First-principles data

At the PBEsol on r2SCAN+rVV10 geometries level, a substrate-free ultrathin film of anatase-type TiO₂ (parent space group I41/amd, (100) orientation, 8 cation layers) (-2% in-plane biaxial strain, unpassivated) (remark: not checked against measurements) shows a surface energy (mean of both faces, relative to the equally strained crystal) of 0.7 J/m² and a magnitude of the difference between its faces' vacuum levels of 0.00 eV.